Formula; Space group; System; Theory; Result
trigonal Bi₂CaBa₃O₉; P3̄m1; (011̄2) surface plane, top layer a half layer of O, then BaBi; r²SCAN; azimuthally averaged tensile surface stress 0.1 N/m
orthorhombic Ga₉Pt₂Ho₃; Immm; neutral missing Ho atom (VHo), Wyckoff position 4i (0, 0, 0.32), Ho-rich limit; r²SCAN; "ΔE_f without atomic relaxation 3.48 eV; change in total magnetic moment excluding 4f moments 0.0 Bohr magnetons"